Simulation summary

1. Ca2FeN2 (C2/m): DFT (r2SCAN) bulk over shear modulus 1.77, longitudinal sound speed 6.34 km/s, transverse sound speed 3.60 km/s, mean sound speed 4.00 km/s, Debye temperature 477 K, minimum lattice thermal conductivity 1.2 W/(m K)
2. Sc-W-Tc compound ScW$_2$Tc$_3$ (P4/mmm, tetragonal): DFT (r2SCAN) nearest neighbours (W–Tc) 2.64 Å, nearest neighbours (Sc–Tc) 2.84 Å
3. Sr2Pt8P (Amm2): DFT (r2SCAN) interband ε2 (0.5 eV) 79, interband ε2 (0.75 eV) 48, interband ε2 (1 eV) 43, interband ε2 (1.25 eV) 37, interband ε2 (1.5 eV) 29, interband ε2 (2 eV) 23
4. Zr-Au-Al compound ZrAuAl (P6$_3$mc, hexagonal): DFT (r2SCAN) states at the Fermi level 0.26 per eV per atom
5. scandium niobium phosphide ScNbP (Pnma, orthorhombic): DFT (r2SCAN) field gradient Vzz (Sc) 0.57 ×10²¹ V/m², field gradient's asymmetry (Sc) 0.92, quadrupole coupling size (Sc) 3.02 MHz, highest NQR line (Sc) 0.588 MHz, field gradient Vzz (Nb) -2.08 ×10²¹ V/m², field gradient's asymmetry (Nb) 0.40
6. Tl2CuAsCl6 (Fm-3m): r²SCAN shifted to the HSE06 gap direct absorption at 589 nm 0.00 per μm, efficiency of an ideal solar cell 0.5 μm thick by direct absorption 3.9 %
7. Ba-Mg-Ag-Ga compound BaMgAg$_2$Ga (Imm2, orthorhombic): DFT (r2SCAN) nearest neighbours (Ag–Ga) 2.65 Å, nearest neighbours (Mg–Ga) 2.80 Å, nearest neighbours (Ba–Ag) 3.47 Å
8. calcium gallium selenide CaGa$_4$Se$_7$ (Pmn2$_1$, orthorhombic): r²SCAN+rVV10 electron density of states mass 0.29 m_e, effective density of conduction states at 300 K 3.8e+18 per cm³, distance to the next conduction band 0.13 eV, hole mass 1.5 m_e, hole density of states mass 3.0 m_e, effective density of valence states at 300 K 1.3e+20 per cm³
9. GeO$_4$Pt (Cmmm, orthorhombic): DFT (r2SCAN) density 9.07 g/cm³
10. CdH$_2$O$_8$S$_2$ (P2$_1$/c, monoclinic): r²SCAN+rVV10 electron mass within layers 0.60 m_e, electron density of states mass 0.63 m_e, effective density of conduction states at 300 K 1.3e+19 per cm³, distance to the next conduction band 0.39 eV, hole mass 12 m_e, hole mass within layers 8.5 m_e
11. Li3FeO2F2 (P2/c): hybrid DFT (HSE06) calculated least direct gap 3.64 eV
12. Rb-Mn-Bi compound RbMnBi (P4/nmm, tetragonal): hybrid DFT (HSE06) calculated least direct gap 1.09 eV
13. Ca-Sc-Zn compound CaScZn$_4$ (Pmmm, orthorhombic): DFT (r2SCAN) reflectance (450 nm) 41 %, reflectance (550 nm) 58 %, reflectance (633 nm) 64 %, reflectance (650 nm) 64 %
14. Sn2O(CN2) (Pccn): DFT (r2SCAN) elastic constant (C44) 24.7 GPa, elastic constant (C55) 10.6 GPa, elastic constant (C66) 26.3 GPa
15. AsLaPPd$_2$ (P4/nmm, tetragonal): DFT (r2SCAN) mean Bader charge (La) 1.65 e, mean Bader charge (Pd) -0.38 e, mean Bader charge (As) -0.30 e, mean Bader charge (P) -0.58 e
16. tantalum niobium germanide TaNbGe$_4$ (C2/m, monoclinic): DFT (r2SCAN) states at Fermi level with spin-orbit coupling 0.27 per eV per atom